First-principles data

With r²SCAN, we obtain for Au3Cu2 in I4/mmm (remark: doubtful) a density of states N(E) averaged over approximately E_F ± 0.4 eV of 0.252 states/eV per atom. Calculations on a neutral selenium-site vacancy (site 1 of 4) in TiSn2TaSe8 in #12 (periodic cell with 24 atoms) with HSE06+D3(BJ) yield a density of states N(E) averaged over approximately E_F ± 0.4 eV of 0.266 states/eV per atom. Calculations on VMo3Ga2C2 in P3m1 with SCAN yield a density of states N(E) averaged over approximately E_F ± 0.4 eV of 0.568 states/eV per atom. With HSE, we obtain for Pt substituting for Ag in Ca2AgSi3 in Fmmm (1 in 4) a density of states N(E) averaged over approximately E_F ± 0.4 eV of 0.174 states/eV per atom. With BEEF-vdW, we obtain for Ba3FeTa2O9 in #164 a density of states N(E) averaged over approximately E_F ± 0.4 eV of 0.203 states/eV per atom, a degree of spin polarisation around E_F of -100 % and a maximum spin magnetic moment on a single atom of 3.632 Bohr magnetons. Calculations on neutral antisite palladium on the gallium sublattice in Pd4CuGaAs in #123 (periodic cell with 28 atoms) with GGA-PBEsol yield a density of states N(E) averaged over approximately E_F ± 0.4 eV of 0.352 states/eV per atom. With GGA-PBEsol, we obtain for a niobium-for-hafnium substitution (13-fold site) in Hf6CoZn2 in #189 (dopant: Nb, 16.7%) a density of states N(E) averaged over approximately E_F ± 0.4 eV of 1.061 states/eV per atom. With r²SCAN, we obtain for a niobium-for-molybdenum substitution in MoPt2Cu in #123 (on 1 of 8 sublattice sites) a density of states N(E) averaged over approximately E_F ± 0.4 eV of 0.575 states/eV per atom.